Simulation summary

r2SCAN+rVV10 predicts that HgGeTe (space group P3m1) has a mean atomic volume of 27 Å³ per atom.